Within r²SCAN+rVV10, free-standing defect-free graphene with one Cr adatom, at 2% biaxial tensile strain (at the saddle point for penetration through the sheet) is found to have a distance from the sheet's mid-plane of 0.25 angstrom, a Bader charge on the Cr atom of 1.33 e, a Hirshfeld magnetic moment of Cr of 2.43 Bohr magnetons, a total magnetization of 2 Bohr magnetons, a minimum Cr–C separation of 1.87 angstrom and an energy cost of deforming the sheet of 12.68 eV.

Within r²SCAN+rVV10, free-standing defect-free graphene with one Li adatom, at 2% biaxial tensile strain (at the saddle point for penetration through the sheet) is found to have a distance from the sheet's mid-plane of 0.00 angstrom, a Bader charge on the Li atom of 0.79 e, a minimum Li–C separation of 1.57 angstrom and an energy cost of deforming the sheet of 1.75 eV.

one N atom on free-standing graphene with a six-carbon vacancy (one hexagon) functionalized with 6 H atoms, one per rim carbon (at a site where it displaces an atom of the sheet) was studied in r²SCAN+rVV10 (remark: bonds of the sheet break open), where its distance from the midplane of the sheet equals 1.17 angstrom, its lateral distance from the defect center equals 1.86 angstrom, its nearest-neighbor distance from guest N to sheet H equals 1.02 angstrom and its nearest-neighbor distance from guest N to sheet C equals 1.30 angstrom.